DFT results

| Compound | Symmetry | Functional | Result |
|---|---|---|---|
| ScNi2Ga3 | P6/mmm | r2SCAN meta-GGA | interband ε2 (0.5 eV) 83; interband ε2 (0.75 eV) 35; interband ε2 (1 eV) 17; interband ε2 (1.25 eV) 10; interband ε2 (1.5 eV) 9.6; interband ε2 (2 eV) 17 |
| Sr2AlSbTe5 | Cmc2_1, orthorhombic | r2SCAN+rVV10 shifted to the HSE06 gap | calculated onset above band gap 0.44 eV; onset of direct absorption at 10 per μm 2.14 eV; direct absorption at 589 nm 7.1 per μm; efficiency of an ideal solar cell 0.5 μm thick by direct absorption 18.1 % |
| PdPt2AgB | P4/mmm, tetragonal | r2SCAN meta-GGA | field gradient Vzz (B) 0.56 ×10²¹ V/m²; field gradient's asymmetry (B) 0.00; quadrupole coupling size (B) 0.545 MHz; highest NQR line (B) 0.273 MHz |
| InHfSbO6 | P-31c, trigonal | r2SCAN meta-GGA | elastic constant (C11) 324 GPa; elastic constant (C12) 151 GPa; elastic constant (C13) 113 GPa; elastic constant (C33) 193 GPa; elastic constant (C44) 78.2 GPa; elastic constant (C15) -2.7 GPa |
| Cs2NaPbF6 | Fm-3m, cubic | r2SCAN meta-GGA | energy above hull 23 meV/atom; cohesive energy 3.78 eV/atom; density 5.36 g/cm³; formation energy with spin-orbit coupling -2.692 eV/atom |
| Ba6Rh2Ag | C2/m, monoclinic | r2SCAN meta-GGA | electrons per atom (filled shells, Ba 5p) 6.0; band centre from the Fermi level (filled shells, Ba 5p) -14.10 eV; electrons per atom (filled shells, Rh 4d) 9.1; band centre from the Fermi level (filled shells, Rh 4d) -1.85 eV; electrons per atom (filled shells, Ag 4d) 9.9; band centre from the Fermi level (filled shells, Ag 4d) -4.77 eV |
| YAuAl2 | Cmcm, orthorhombic | r2SCAN meta-GGA | shear modulus 63.6 GPa; Young's modulus 159 GPa; Poisson ratio 0.25; density 7.31 g/cm³; hydrostatic bulk modulus 104 GPa; universal anisotropy index 0.37 |
| Gd2(C2O4)(HPO3)2·4H2O | P-1, triclinic | r2SCAN meta-GGA | hole mass (at 5° from c) 6.2 m_e; hole mass (at 23° from [1−10]) 45 m_e |
| Au8Zn3In2 | Cmmm, orthorhombic | r2SCAN meta-GGA | calculated band gap 0.0 eV |
| Sr3Ir2C | C2/c | r2SCAN meta-GGA | mean Bader basin volume (Sr) 20.7 Å³; mean Bader basin volume (Ir) 34.8 Å³; mean Bader basin volume (C) 15.2 Å³ |
| Y4Ni3MnO12 | P-1, triclinic | r2SCAN+U | nearest neighbours (Ni–O) 1.89 Å; nearest neighbours (Mn–O) 1.90 Å; nearest neighbours (Y–O) 2.24 Å |
| WPd5Au4 | P4/mmm, tetragonal | r2SCAN meta-GGA | unscreened plasma energy of free electrons 5.65 eV; least unscreened plasma energy over polarisations 3.95 eV; lowest plasmon 23.15 eV; plasmonic quality −ε1/ε2 at 633 nm 0.55; sunlight absorbed by an opaque piece 32 %; daylight through a 10 nm film 26 % |